## Mo5GeSi4 (space group No. 123)
DFT (PBEsol) results
heat of formation: -0.1 eV per atom

## Mg2Cd3Se5 (space group No. 166), using the Mg2Cd3S5 cell parameters
GW (G0W0 from r2SCAN) results
calculated direct gap E_g,dir: 1.358 eV

## Sn4Te5Se3 (space group No. 156)
rVV10 results
mean atomic volume: 30 Å³ per atom

## TaMo5 (space group No. 65)
HSE06 hybrid DFT results
lowest optical phonon frequency at Γ (imaginary shown as negative): 163.5 cm^-1

## half-Heusler LiZnAs, at 4.5 gigapascals
TASK results
calculated direct gap E_g,dir: 2.294 eV
expt.: LiZnAs (F-43m) at ambient pressure: band gap 1.5 eV (direct)

## Ba2Sr2InGa3Al4 (space group I4mm), +1.5% shear strain between [110] and [001]
MACE-MPA-0 (machine-learned potential) results
lowest optical phonon frequency at Γ (imaginary shown as negative): 57.80 cm^-1

## Ga6Se5S (space group No. 156), at 3 gigapascals
MACE-MPA-0+D3(BJ) (machine-learned potential) results
lowest optical phonon frequency at Γ (imaginary shown as negative): 16.46 cm^-1

## V2Co3Al (space group P4/mmm)
AM05 results
remark: doubtful: it includes the strain energy of another functional's geometry
heat of formation: -0.2 eV per atom

## CaAgZnAl2 (space group No. 44)
DFT (PBEsol) results
mean atomic volume: 20 Å³ per atom

## FeCoB (space group Ima2)
PBEsol+SOC results
total magnetic moment per atom: 1.0 μ_B/atom

## Ti2Cr (space group No. 63), uniaxial [010] strain of -2.4%
r2SCAN meta-GGA results
density of electronic states g(E) within roughly 0.2 eV on either side of the Fermi level: 1.249 states/eV per atom
energy relative to the unstrained structure: 3.300 meV/atom
uniaxial stress σ (positive in tension): -3.105 GPa

## TiTe2 (space group P63/mmc)
vdW-DF3-opt2 results
lowest optical phonon frequency at Γ (imaginary shown as negative): 26.11 cm^-1

## MgCd3SeTe3 (space group No. 160)
PET-MAD-S 1.6 (machine-learned potential) results
heat of formation: -0.8 eV per atom

## La3C2 (space group No. 164)
r2SCAN+SOC results
density of electronic states g(E) within roughly 0.2 eV on either side of the Fermi level: 0.387 states/eV per atom

## CdB2PbO6 (space group No. 148), ε_biax = +2.4% in the (10-10) plane, all other strains zero
M06-SX results
calculated band gap: 3.0 eV

## SrIr2O6 (space group No. 162)
SevenNet-0 (machine-learned potential) results
lowest optical phonon frequency at Γ (imaginary shown as negative): 90.99 cm^-1

## CdZn4Se4Te (space group No. 160), biaxially strained by +0.8% in the (11-20) plane
HSE06 hybrid DFT results
calculated band gap: 0.6 eV

## Bi2Sn3Sb6 (space group R3m)
HSE06 hybrid DFT results
calculated band gap: 0.0 eV

## WZ InP, uniaxial [1-100] strain of +0.75%
DFT (PBEsol) results
lowest optical phonon frequency at Γ (imaginary shown as negative): 52.10 cm^-1
average κ_L at 300 K: 57.90 W m-1 K-1
κ_L perpendicular to c at 300 K: 58.53 W m-1 K-1
lattice thermal conductivity κ_L along c at 300 K: 56.65 W m-1 K-1
κ_l,avg (300 K, no isotope scattering): 58.36 W m-1 K-1
expt.: InP (F-43m): thermal conductivity 68 W/(m K) (300 K, n-type); unstrained InP (phase not stated): thermal conductivity 0.68 W/(cm K) (substrate, typical value); unstrained InP (zincblende, F-43m): thermal conductivity 70 W/(m K) (298 K)

## CsO (space group No. 64), uniaxial [010] strain of +0.75%
DD-r2SCANH+SOC results
calculated band gap: 4.8 eV

## Cu2CdGeTe4 (space group No. 121), at 1 gigapascals
HSE06 hybrid DFT results
mean atomic volume: 28 Å³ per atom

## NbMoCN (space group No. 160), at 2.5 gigapascals
r2SCAN meta-GGA results
cell length a: 3.123 Å
c: 15.24 Å
mass per unit volume: 8.317 g/cm³
mean nearest-neighbour (NN) spacing: 2.136 Å
distance from carbon to the closest atom in its first coordination shell: 2.076 Å
longest C bond length in the first coordination shell: 2.185 Å

## NiPt4 (space group No. 12)
PBEsol+DMFT results
maximum long-time d-shell magnetic moment in the paramagnetic phase: 0.447 Bohr magnetons
largest unscreened (instantaneous) d-shell local moment: 1.057 Bohr magnetons
m*/m_band: 1.359

## Ag3NbS2Te2 (space group No. 35)
DFT (PBEsol) results
mean atomic volume: 28 Å³ per atom